{"compound": "disilicon dinitride oxide (Si₂N₂O)", "space_group": "Cmc2₁", "system": "Sn(Si) defect, charge -1, spin 1/2, about C1 symmetry, nucleus: Si with 1 O at 1.61 Å and 3 N at 1.66 to 1.75 Å, 3.07 Å from the atom with the most spin", "method": "DD-PBE0 on HSE06 geometries", "remark": "this charge is never the stable one", "∫(ρ↑ − ρ↓) dV over the atom's Voronoi cell [electrons]": 0.009}
{"compound": "bare Si0.5Ge0.5(100), with buckled dimers (p(2×2))", "system": "Si atom (in Cl2HSi; bonded to H and 2 Cl, and to Ge of the surface) of reacted SiHCl3 (split into Cl2HSi (on Ge) and Cl (on Si)), coverage 0.82 per nm²", "method": "PBEsol ΔSCF on r²SCAN+rVV10 geometries", "remark": "its lab check passed, but had no case like this; one random arrangement of the alloy; other products may be lower", "Si 2p3/2 XPS peak position on a binding-energy scale zeroed at the adsorbate-free surface's vacuum level and calibrated with one measured line [eV]": 106.55, "XPS chemical shift of Si 2p3/2 from the substrate component [eV]": 2.25}
{"compound": "free pair of neutral beryllium and palladium atoms", "system": "lowest electronic state found, spin-unrestricted", "method": "scalar-relativistic r²SCAN", "mean-square total spin ⟨S²⟩ at a distance of 0.125 Å": 2.00, "mean-square total spin ⟨S²⟩ at a distance of 0.15 Å": 2.00, "mean-square total spin ⟨S²⟩ at a distance of 0.2 Å": 2.00, "mean-square total spin ⟨S²⟩ at a distance of 0.25 Å": 0.00, "mean-square total spin ⟨S²⟩ at a distance of 0.3 Å": 0.00, "mean-square total spin ⟨S²⟩ at a distance of 0.35 Å": 0.00}
{"compound": "iridium (Ir)", "space_group": "Fm3̄m", "system": "Irᵢ defect, Ir-Ir dumbbell on Ir's site, oriented about ⟨100⟩", "method": "PBEsol + dilute-defect thermodynamics with r²SCAN vibrations", "remark": "not checked against measurements", "log10 of the equilibrium defect concentration per lattice site at 400 °C": -59.0}
{"compound": "hydrogen-terminated silicon (111) with one Si-H bond per top-layer atom", "system": "etch step (*Si)3Si• + PF5(g) → (*Si)3SiF + PF4(g) (the dangling bond taking F from PF5), 1.15 nm² cell", "method": "r²SCAN+rVV10", "r(Si–F) (newly formed bond, product) [Å]": 1.62}
{"compound": "vacancy-compensated antipolar Pbca-ZrO₂ (12.5 cation% Gd, 6.25 cation% Ce, 3.12% of O sites vacant)", "system": "stress-free, one quasi-random Zr26Gd4Ce2O62 cell", "method": "r²SCAN+rVV10", "remark": "the antipolar phase is strongly distorted", "average effective coordination number of O": 3.4, "mean bond length around O [Å]": 2.170}
{"compound": "clean CaO(100)", "system": "reaction Ca* + BCl3(g) → [1 B in Ca's place, with 1 Cl adsorbed]* + CaCl2(g) at a top Ca atom (originally bonded to 5 O), 1.37 nm² cell", "method": "r²SCAN+rVV10", "remark": "not checked against measurements", "reaction energy ΔE of the surface conversion [eV]": -1.20}
{"compound": "bare ruthenium(0001)", "system": "reaction Ru(tmm)(CO)3 → Ru(tmm)(CO)2* + CO* (Ru(tmm)(CO)3 = tricarbonyl(trimethylenemethane)ruthenium) at a full inhibitor layer of C6H6 (bound by C6H6 → C6H6*; 2.5 per nm²), less one molecule per cell,, 1.57 nm² cell", "method": "r²SCAN+rVV10", "TS Ru···C distance, shorter reacting contact [Å]": 2.00, "max of the two reacting Ru-C distances at the TS [Å]": 2.68, "transition-state Ru–Ru distance between the reacting atoms [Å]": 2.79}
{"compound": "OH/NH-covered β-Si₃N₄(0001), with 6.0 OH nm⁻² and 6.0 NH nm⁻²", "system": "(ethylcyclopentadienyl)(pyrrolyl)ruthenium adsorbed, 1.50 nm² cell", "method": "r²SCAN+rVV10", "remark": "the slab has a lower form", "change in the cell's dipole moment on adsorption (positive if its positive end points outward) [e Å]": 0.86, "zero-point energy (ZPE) contribution to the adsorption energy [eV]": 0.02, "entropy change upon adsorption within the harmonic approximation, T = 250 °C, p = 1 bar [J/(mol K)]": -198}
{"compound": "gas-phase dissociation CH2tBu → Me2C=CH2 + CH3", "system": "parent molecule: neopentyl radical", "method": "r²SCAN-D4//ωB97X-D3(BJ)", "remark": "not checked against measurements", "BDE at 0 K [eV]": 0.84}
{"compound": "Co replacing Si at the coincidence interface between Si-terminated CoSi₂(111) and Si-terminated 3C-SiC(111)", "system": "substituting on the most open Si site, one antisite atom per 1.10 nm², matched at 9:13 surface cells, rotated by 13.9°, SiC strained by 1.5% and 1.5%", "method": "r²SCAN", "remark": "not checked against measurements; an idealized interface, with no sites tried inside the SiC; the antisite atom relaxes over 1 Å off that site", "ΔE_seg from a substitutional site in bulk CoSi₂ (negative = attractive) [eV]": 0.47}
{"compound": "reaction SiF(NH₂)₂(g) → Si(NH₂)₂(g) + F(g)", "method": "PBE0-D3(BJ)//ωB97X-D3(BJ)", "remark": "not checked against measurements", "BDE at 0 K [eV]": 4.56}
{"compound": "gas-phase reaction CuI → Cu + I", "method": "ωB97M-V//PBE0-D3(BJ)", "remark": "not checked against measurements", "ΔrH(298 K) [kJ/mol]": 269.5}
{"compound": "amorphous InGaZnO4", "system": "H atom (neighbours Zn at 1.66 Å (which has 3 O), In at 2.00 Å (4 O); nearest O at 2.69 and 2.78 Å) at an O vacancy holding one H (charge +1; as H on metal; the missing O was bonded to 3 In and 1 Zn; nearest metals Zn at 1.8 Å, In at 2.1 Å, In at 2.4 Å, In at 2.5 Å and Ga at 3.6 Å)", "method": "r²SCAN", "remark": "such values missed their lab check, which had only other elements; a learned potential made the glass", "electric quadrupole coupling constant C_Q of the ²H nucleus [MHz]": 0.071, "asymmetry ηQ of the quadrupole coupling tensor": 0.05}
{"compound": "amorphous In2O3", "system": "O atom (neighbours In at 2.08 Å (which has 5 O), In at 2.18 Å (6 O), In at 2.20 Å (5 O)), defect-free, quenched sample 1", "method": "HSE06 ΔSCF on r²SCAN geometries", "remark": "not checked against measurements; a learned potential made the glass", "oxygen 1s core-level binding energy minus its mean value in the film without defects [eV]": -0.05}
{"compound": "substrate-free HfO₂ film 4 cation layers thick, cut parallel to the (100) plane of the antipolar Pbca crystal", "system": "indexed on a 10.0 × 5.2 × 5.0 Å cell, bare", "method": "PBEsol on r²SCAN+rVV10 geometries", "remark": "not checked against measurements; it may have no barrier to the lower form; only metastable", "surface energy σ (mean of both faces) [J m⁻²]": 1.94, "E_rel (reference: bulk monoclinic P21/c) [meV per cation]": 839.6, "vacuum-level difference ΔE_vac between the two sides (absolute value) [eV]": 0.00}
{"compound": "hydroxylated monoclinic ZrO2(-111), with 4.5 bridging OH per nm²", "system": "surface Zr atom (bonded to 7 O, and to N of the adsorbate; 1.1 Å below the adsorbate-free surface's top heavy atom) beside the adsorbed product of the step O-H* + O-Hf(C5H5)(NMe2)2* → (O)2Hf(C5H5)(NMe2)* + HNMe2 (earlier: HfCp(NMe2)3 binds at O-H and loses NMe2 as HNMe2), coverage 0.75 per nm²", "method": "r²SCAN on r²SCAN+rVV10 geometries", "remark": "the product may have lower forms", "Bader charge on Zr in the ground state [e]": 2.67, "q_Bader(Zr) with the core hole (hole charge included) [e]": 2.67}
{"compound": "osmium (Os)", "space_group": "P6₃/mmc", "system": "unsupported Ø 1.24 nm nanowire with [0001] axial orientation, made, 37 atoms per repeat", "method": "r²SCAN", "remark": "magnetic here, unlike the bulk, perhaps spuriously; functionals differ widely on its moments", "N(EF) [states/(eV atom)]": 0.925}
{"compound": "reaction Rh(cod)(Cp)* → Rh(cyclo[CH2CH2CHCHCH2CHCHCH])(Cp)* + H* on Rh(111) precovered with 10.2 H per nm²", "system": "1.57 nm² cell, cod: 1,5-cyclooctadiene", "method": "rev-vdW-DF2", "remark": "this method missed its lab check on clean surfaces' barriers; any barrier to entering the layer is left out", "ETS − E(gas-phase reactant) [eV]": -0.57}
{"compound": "cubic diamond (carbon)", "system": "Li(C) defect", "method": "DD-RSH-CAM", "ε(+/0) − Ev [eV]": 1.09, "Ec − ε(+/0) [eV]": 4.46, "ε(0/-) − Ev [eV]": 2.59, "Ec − ε(0/-) [eV]": 2.97, "ε(-/2-) − Ev [eV]": 3.48, "Ec − ε(-/2-) [eV]": 2.08}
{"compound": "aqueous conversion of [WO2F(OH)2(H2O)]⁻ (distorted octahedral, singlet) to [WO3F]⁻ (tetrahedral, singlet)", "system": "balanced by liquid water", "method": "LC-ωPBE-D3(BJ)/SMD//B3LYP-D4 with no outer waters", "remark": "not checked against measurements", "ΔG° at 25 °C [kJ/mol]": 1.6}
{"compound": "molybdenum (Mo)", "space_group": "Im3̄m", "system": "substitutional H (H_Mo) in the off-centre configuration", "method": "PBEsol + defect scattering theory", "residual resistivity per atomic percent in the dilute limit [μΩ cm per at.%]": 5.01}
{"compound": "reaction [WO₂F₃(OH)]²⁻ + HF ⇌ [WO₂F₄]²⁻ + H₂O in aqueous solution", "method": "LC-ωPBE-D3(BJ)/SMD//B3LYP-D4 with no outer waters", "remark": "not checked against measurements, and ωB97M-V/SMD's mean absolute error on binding constants is 8.1 log units", "base-10 logarithm of the equilibrium constant at 25 °C": 8.4}
{"compound": "amorphous ZrO2 on amorphous Al2O3", "system": "Al atom (bonded to 1 H at 1.71 Å and 5 O at 1.82 to 1.92 Å; bonded to the added H; 0.1 Å into the amorphous Al2O3 from the interface) at interstitial H (charge -1; 0.3 Å into the amorphous ZrO2 from the interface) in a stack", "method": "r²SCAN ΔSCF on HSE06 geometries", "remark": "atoms' shifts narrowly missed their lab check; one small model of the interface; the frozen core made Al's shifts 12% off in test molecules", "Al 2p core-level shift with respect to the mean binding energy in the interior of a-Al₂O₃ without the defect [eV]": -1.35}
{"compound": "the gas-phase reaction TiI3 → TiI2 + I", "method": "r²SCAN-D4//PBE0-D3(BJ)", "DH_298 (bond dissociation enthalpy) [kJ/mol]": 298.9}
{"compound": "SiH₃OCH(CH₃)₂/TiSi₂(021) adsorption system (C49 phase, Si outermost layer, axes ordered a < c < b)", "method": "detailed balance with unit sticking on rev-vdW-DF2", "remark": "this method missed its lab check on binding energies", "desorption rate constant at 200 °C, log10(k/s⁻¹)": 11.6, "desorption rate constant at 300 °C, log10(k/s⁻¹)": 12.5, "desorption rate constant at 400 °C, log10(k/s⁻¹)": 13.1}
{"compound": "monoclinic gallia", "system": "Sc(Ga) defect, octahedral Ga site, neutral, 1e20 defects/cm³, averaged over directions", "method": "HSE06 (partly with r²SCAN force constants) + T-matrix and Boltzmann transport", "remark": "the same calculation in r2SCAN missed its lab check", "lattice thermal conductivity at 300 K with a boundary scattering length of 20 nm [W/(m·K)]": 5.51, "lattice thermal conductivity at 300 K with a boundary scattering length of 100 nm [W/(m·K)]": 8.82, "lattice thermal conductivity at 300 K with a boundary scattering length of 1000 nm [W/(m·K)]": 13.2}
{"compound": "loss of one H atom from adsorbed SiHF₃ to the surface, forming SiF₃* and H*, on Si-terminated CoSi₂(111)", "method": "harmonic transition-state theory on r²SCAN+rVV10//rev-vdW-DF2", "remark": "the same calculation in rev-vdW-DF2 missed its lab check on barriers; DFT didn't follow the whole path", "log10 k_fwd (s⁻¹) at 200 °C": 8.2, "log10 k_fwd (s⁻¹) at 300 °C": 8.8, "log10 k_fwd (s⁻¹) at 400 °C": 9.3, "common logarithm of the rate constant of the back reaction in s⁻¹ per site, at 300 °C and unit coverages": -1.3, "log₁₀ of the surface reaction probability per collision from the gas phase at 300 °C": -4.6}
{"compound": "bare copper(111)", "system": "inhibitor layer of HCOOH (bound by HCOOH → CHO2* + ½ H2), 1.48 nm² cell", "method": "r²SCAN+rVV10", "remark": "this method missed its lab check on layers' densities and losses", "reaction energy per additional molecule on increasing the coverage from 0 to 0.7 nm⁻² [eV]": -0.81, "reaction energy per additional molecule on increasing the coverage from 0.7 to 1.3 nm⁻² [eV]": -0.86, "reaction energy per additional molecule on increasing the coverage from 1.3 to 2 nm⁻² [eV]": -0.94, "reaction energy per additional molecule on increasing the coverage from 2 to 2.7 nm⁻² [eV]": -0.87, "reaction energy per additional molecule on increasing the coverage from 2.7 to 4 nm⁻² [eV]": -0.86, "reaction energy per additional molecule on increasing the coverage from 4 to 4.7 nm⁻² [eV]": -0.82}
{"compound": "gaseous PbF2", "system": "name: lead difluoride", "method": "ωB97M-V without VV10//ωB97X-D3(BJ)", "molecular dipole moment [D]": 5.05}
{"compound": "Hf₀.₅Zr₀.₅O₂ (Pca2₁)", "system": "(001) film at +1% biaxial strain, one quasi-random Hf16Zr16O64 cell, uniform polarization reversal through the tetragonal structure", "method": "HSE06 on r²SCAN+rVV10 geometries", "remark": "not checked against measurements", "polarization switching barrier [meV per formula unit]": 61.6}
{"compound": "gas-phase negative ion formation via e⁻ + AlH(AsH₃) → Al(AsH₃)⁻ + H", "method": "r²SCAN-D4//ωB97X-D3(BJ)", "remark": "not checked against measurements; the neutral has a lower form", "thermodynamic energy threshold E_thr at 0 K [eV]": 2.09}